Calculated properties

Task: estimate the r2SCAN+rVV10 result for a short-circuited thin-film capacitor of (001)-oriented P4mm PbTiO3 contacted by the SrO planes of two SrRuO3(001) electrodes (17 cation planes thick, ending in TiO2, cubic perovskite SrRuO3 strained to fit the film, abrupt single-domain model, at the interface that the polarization points toward) (remark: not checked against measurements).
Answer: areal density of contacts from the film's Ti to the electrode's Sr 26.6 per nm², shortest length of contacts from the film's Ti to the electrode's Sr 3.41 Å, mean length of contacts from the film's Ti to the electrode's Sr 3.41 Å, areal density of contacts from the film's Pb to the electrode's Sr 6.6 per nm², shortest length of contacts from the film's Pb to the electrode's Sr 3.98 Å and mean length of contacts from the film's Pb to the electrode's Sr 3.98 Å